Task: estimate the transition-state theory on rev-vdW-DF2//r2SCAN+rVV10 result for the etch step (*Si)2(*SiH)SiF + HCl(g) → (*Si)2SiClF + *SiH2 (HCl breaking the Si-Si dimer bond) on Si(100)-(2×1), with one H on each dimer atom (1.18 nm² cell) (remark: r2SCAN+rVV10 missed its lab check on barriers).
Answer: log10 of the rate of passing over the activation barrier in s⁻¹ per available site, gas reactant at 1 Torr, 25 °C -14.1, log10 of the rate of passing over the activation barrier in s⁻¹ per available site, gas reactant at 1 Torr, 250 °C -6.7, log10 of the rate of passing over the activation barrier in s⁻¹ per available site, gas reactant at 1 Torr, 600 °C -2.7, base-10 logarithm of the forward rate constant in s⁻¹ at 25 °C, with the adsorbed state as the initial state -7.9 and base-10 logarithm of the forward rate constant in s⁻¹ at 250 °C, with the adsorbed state as the initial state 0.7

Q: What does transition-state theory on rev-vdW-DF2//r2SCAN+rVV10 give for the ligand transfer O* + NbCl5 → O-NbCl4* + Cl*, which hands Cl to a top Si atom (originally bonded to 4 O) on amorphous SiO$_{2}$ at a free-OH density of 1.4 nm⁻² (1.45 nm² cell) (remark: not checked against measurements; a higher saddle may lie on the way; a lower path may exist; one patch of a glass that a learned potential made; the site is in a strained three-membered ring; the surface is metastable, as it has a lower form)?
A: The log10 of the rate of passing over the activation barrier in s⁻¹ per available site, gas reactant at 1 Torr, 150 °C is -1.8, the log10 of the rate of passing over the activation barrier in s⁻¹ per available site, gas reactant at 1 Torr, 250 °C is -1.4, the log10 of the rate of passing over the activation barrier in s⁻¹ per available site, gas reactant at 1 Torr, 350 °C is -1.2, the base-10 logarithm of the forward rate constant in s⁻¹ at 150 °C, with the adsorbed state as the initial state is 2.0, the base-10 logarithm of the forward rate constant in s⁻¹ at 250 °C, with the adsorbed state as the initial state is 4.0 and the base-10 logarithm of the forward rate constant in s⁻¹ at 350 °C, with the adsorbed state as the initial state is 5.4.